Calculated properties

When CuRhTi₄ [P4/mmm, No. 123] is calculated with DFT (LDA) (remark: doubtful: it includes the strain energy of another functional's geometry), the formation energy is -0.35 eV/atom.

When CaAuAs [P-6m2] is calculated with optPBE-vdW, the formation energy is -0.85 eV/atom.

We ran vdW-DF2 on hafnium molybdate [P-3m1, No. 164] and found that its formation energy is -2.80 eV/atom.

When PbSrSO₆ [P312, No. 149] is calculated with DFT-HSE06, the formation energy is -1.29 eV/atom.

When Mg₃Cd₂S₂Te₃ [R3m, No. 160] is calculated with r2SCAN+rVV10, the formation energy is -0.95 eV/atom.

We ran SCAN+rVV10 on Al₆Mn₃V₂Nb [Imm2, No. 44] and found that its formation energy is -0.22 eV/atom.

When beta-rubidium silanide is calculated with DFT-r2SCAN, the formation energy is -0.19 eV/atom.

We ran PET-MAD-S 1.6 (machine-learned potential) on GaMgZn₂Sr [I4mm, No. 107] and found that its formation energy is -0.25 eV/atom.